First-principles data

* Ti₄CoAg (P4/mmm, no. 123): DFT (PBEsol) transverse elastic wave velocity in the polycrystal 3.084 km s⁻¹, θ_D from the mean sound velocity 414.2 K
* Sr₃Mg₂Cd₂La (I4mm, no. 107): PET-MAD-S 1.6 (machine-learned potential) transverse elastic wave velocity in the polycrystal 1.874 km s⁻¹, θ_D from the mean sound velocity 192.5 K
* TiTaW2 (Imm2): vdW-DF2 transverse elastic wave velocity in the polycrystal 2.170 km s⁻¹, θ_D from the mean sound velocity 279.0 K
* Cd₆TeSe₅ (P1, no. 1): bond-order (force field) transverse elastic wave velocity in the polycrystal 1.780 km s⁻¹, θ_D from the mean sound velocity 201.8 K
* Ti₂TaNb₃Mo₁₀ (Pmmm, no. 47): MACE-MPA-0 (machine-learned potential) transverse elastic wave velocity in the polycrystal 2.817 km s⁻¹, θ_D from the mean sound velocity 371.6 K
* Mo₁₀B₄AsP (I422, no. 97): PET-OMat-S (machine-learned potential) transverse elastic wave velocity in the polycrystal 3.403 km s⁻¹, θ_D from the mean sound velocity 486.3 K
* CdHgZn₂S₄ (I4̄, no. 82): vdW-DF-cx transverse elastic wave velocity in the polycrystal 2.012 km s⁻¹, θ_D from the mean sound velocity 237.8 K
* AuCu₂Zn (Pmm2, no. 25): DFT (PBEsol) transverse elastic wave velocity in the polycrystal 1.750 km s⁻¹, θ_D from the mean sound velocity 248.4 K